First-principles data

compound; symmetry; system; method; remark; result
heterogenite (HCoO2); R-3m; neutral Va_O, 64-atom simulation cell; HSE06; -; "calculated widest gap near the Fermi level 2.884 eV; calculated gap between filled and empty levels 2.884 eV"
RbLiSnF6; P312; neutral H interstitial, 27-atom cell; r²SCAN+D3(BJ)-ATM; -; "calculated widest gap near the Fermi level 3.383 eV; calculated gap between filled and empty levels 1.380 eV"
MgFeIr2; P4/mmm; neutral Fe_Ir, 32-atom simulation cell; PBEsol+DMFT; -; "largest lasting moment of a d shell in the paramagnet 1.881 μB; largest instantaneous moment of a d shell 2.409 μB"
FeVO4; I-4m2; W_V, site fraction 1/4; PBEsol; doubtful; "net spin moment of the cell 0.000 μB; largest spin moment on one atom 3.439 μB"
Fe2Co3; R-3m; (0001) slab, slab thickness = 8.1 Å; WC; -; "density of states within about 0.2 eV of the Fermi level 0.874 states/eV per atom; spin polarisation near the Fermi level -68.77 %; largest spin moment on one atom 2.639 μB"
Ac2SiBr2; P-3m1; -; r²SCAN+D3(BJ); -; mean electron effective mass 0.36 electron masses
BaSr2Mg2In2; R-3m; (11-20) slab, slab thickness = 10.4 Å; PET-MAD-S 1.6 (machine-learned potential); -; surface energy 0.62 J/m²
CaN6; Fddd; As_N (2-fold site), site fraction 1/36; HSE06; -; substitution energy 3.37 eV
Mg8Pt2Ni; C2/m; (110) slab, slab thickness = 12.8 Å; r2SCAN; -; work function 3.62 eV
Au5In2; C2/c; (001) slab, slab thickness = 3.8 Å; HSE06; -; calculated band gap 0.00 eV
GeBrAt; P3m1; neutral Va_Ge, 27-atom simulation cell; rVV10; -; "calculated widest gap near the Fermi level 1.645 eV; calculated gap between filled and empty levels 0.000 eV"
Zr3Mo3N4; R32; Hf_Zr, site fraction 1/12; PBEsol; -; density of states within about 0.4 eV of the Fermi level 0.498 states/eV per atom
Y2Ag2Sn; P4/mbm; (100) slab, slab thickness = 15.2 Å; HSE06; -; density of states within about 0.2 eV of the Fermi level 0.620 states/eV per atom
BaMgO2; P4/nmm; S_O (6-fold site), site fraction 1/16; CAM-B3LYP; -; "calculated widest gap near the Fermi level 7.093 eV; calculated gap between filled and empty levels 7.093 eV"
Th2Zn17-type Y2Fe17N3; -; neutral Va_Fe (site 3 of 4), relative to the pure elements, supercell of 44 atoms; PBEsol; -; formation energy 2.30 eV
anti-NiAs-type RhB; -; neutral Va_B, 32-atom simulation cell, B-rich chemical potentials; MACE-MPA-0 (machine-learned potential); -; formation energy 1.10 eV
TiNbMo4Ru2; R-3m; (11-20) surface, 4.4 Å film; PBEsol; -; surface energy 2.56 J/m²
MgAl2Se4; I-4; -; r2SCAN; -; "lattice constant a 5.770 Å; lattice constant c 10.75 Å"
Ga2S2Te; I41md; P_Ga, site fraction 1/12; MACE-MPA-0 (machine-learned potential); -; substitution energy 2.28 eV
LiInTe2; Pnnm; -; PBEsol; doubtful: the gap is so narrow that the bands may be inverted; hole mass (harmonic mean over directions) 0.399 m_e
bcc W; -; Na_W, site fraction 1/32; SOGGA11; -; density of states within about 0.4 eV of the Fermi level 0.449 states/eV per atom
HfSnS2Se2; P-3m1; Bi_Sn, site fraction 1/4; r²SCAN+D3(BJ); doubtful; "net spin moment of the cell 0.258 μB; largest spin moment on one atom 0.025 μB"
BC2V6; R-3; -; LDA; doubtful: it includes the strain energy of another functional's geometry; energy of mixing from CV2 and BV2 in the P-3m1 structure 3.948 meV/atom
RbAmCO5; P63/mmc; neutral Va_O (4-fold site), 48-atom simulation cell; PBEsol; doubtful; "density of states within about 0.4 eV of the Fermi level 0.494 states/eV per atom; spin polarisation near the Fermi level 100 %; largest spin moment on one atom 4.526 μB"
HfZr2N2O3; Cm; neutral Va_N (site 3 of 4), relative to the pure elements, supercell of 32 atoms; MS2; doubtful: it includes the strain energy of another functional's geometry; formation energy 4.39 eV
Cr4Rh4Ni5; I4/m; (110) slab, slab thickness = 6.5 Å; r2SCAN; -; "mean distance to the nearest neighbour 2.463 Å; distance between the film's outermost nuclei 5.934 Å; shortest distance between two atoms 2.445 Å"
Cd2Hg2ZnS5; Cm; -; Stillinger-Weber (force field); without LO-TO splitting; highest zone-center phonon frequency 426 cm⁻¹
Sc3ZnAl3Ge2; P31m; Si substituting for Ge, 1 in 6; HSE12s; -; density of states within about 0.4 eV of the Fermi level 0.365 states/eV per atom
PbSe2; I4/mcm; vanadium incorporated on the Pb sublattice, doped with 25% vanadium; HSE06; -; "calculated gap between filled and empty levels 0.000 eV; net spin moment of the cell 3 μB; largest spin moment on one atom 2.726 μB"
La3Y2Sn3; P63/mcm; Bi_Sn, site fraction 1/12; r2SCAN; -; substitution energy -0.30 eV
CdZn7S7Se; P3m1; Br substituting for Se, 1 in 4; HSE06; doubtful; "calculated widest gap near the Fermi level 1.250 eV; net spin moment of the cell 0.500 μB; largest spin moment on one atom 0.037 μB"
Mg2Ga; P31c; Cd_Ga (site 1 of 2), site fraction 1/18; AM05; doubtful: it includes the strain energy of another functional's geometry; substitution energy 0.20 eV